Crystal & Space group & System & Functional & Result \\
\hline
monoclinic Li$_{2}$LaLuTe$_{4}$ & P2/m, #10 & - & PBEsol & min. optical phonon freq. at Γ (imag. as negative) 40.07 cm^-1 \\
tetragonal ZnZrN$_{2}$ & I-42d, #122 & - & optB88-vdW & calculated minimum direct energy gap 2.439 eV \\
tetragonal Pb$_{2}$CdS$_{2}$Se & I4/mmm, #139 & - & PET-MAD-S 1.6 (machine-learned potential) & V/N 25.5 A^3/atom \\
trigonal PbGe$_{8}$Si$_{3}$ & P3m1, #156 & at 2 GPa & r2SCAN50 & calculated band gap 1.71 eV \\
trigonal W$_{3}$S$_{5}$Se & P3m1, #156 & - & r2SCAN+D3(BJ) & calculated minimum direct energy gap 1.408 eV \\
rhombohedral MgInAlO$_{4}$ & R3m, #160 & +1% uniaxial strain along [0001] & r2SCAN & V/N 11.2 A^3/atom \\
cubic ZrIrAgIn & F-43m, #216 & on the lattice of ZrIrCuIn & TM & N(E) within ~0.2 eV of E$_{F}$ 0.695 states/eV per atom; ⟨v$_{F}$⟩ 3.730 10⁵ m/s \\
Al4AsSb3 & I-42m & - & PET-OMAD-S (machine-learned potential) & VRH shear modulus G 30.65 GPa; polycrystalline Young's modulus (Hill) 77.43 GPa; elastic stiffness coefficient c$_{11}$ 83.08 GPa; elastic stiffness coefficient c$_{12}$ 40.51 GPa; elastic stiffness coefficient c$_{13}$ 40.54 GPa; elastic stiffness coefficient c$_{33}$ 81.17 GPa \\
tetragonal BaPtSn$_{3}$ & I4mm, #107 & on the lattice of BaPtGe3 & r2SCAN & e-ph resistivity at 300 K (I ∥ ab) 13.52 μΩ-cm; c-axis resistivity due to electron-phonon scattering at 300 K 18.00 μΩ-cm; λ$_{e}$-ph 0.303; electronic MFP λ$_{e}$ (T = 300 K) 13.36 nm \\
epsilon-trinickel nitride & - & -1.2% biaxial strain in the (10-10) plane & r2SCAN & min. optical phonon freq. at Γ (imag. as negative) 142.2 cm^-1 \\
tetragonal V$_{7}$Pt & I4/mmm, #139 & - & r2SCAN & V/N 13.3 A^3/atom \\
monoclinic ordered W$_{0.5}$Mo$_{0.5}$Se$_{2}$ & Cm, #8 & - & r2SCAN+D3(BJ) & V/N 20.5 A^3/atom \\
ZrSn2S5Se & P3m1 & -0.8% biaxial strain in the (0001) plane & HSE06+D3(BJ) & calculated minimum direct energy gap 1.758 eV; E$_{strain}$ 1.523 meV/atom; average in-plane normal stress (+ tensile, − compressive) -1.407 GPa \\
palmierite-type Ba$_{3}$Nb$_{2}$O$_{8}$ & - & -3% biaxial strain in the (10-10) plane, other dimensions held & r2SCAN & average nearest-neighbor distance 2.001 Å; longest center-to-vertex distance in the Ba coordination polyhedron 2.721 Å \\
orthorhombic BaPtInSn$_{2}$ & Imm2, #44 & - & optB88-vdW & N(E) within ~0.2 eV of E$_{F}$ 0.441 states/eV per atom \\
rhombohedral ordered Rb$_{0.8}$Li$_{0.2}$I & R-3m, #166 & - & PBEsol & B$_{0}$ 13 GPa \\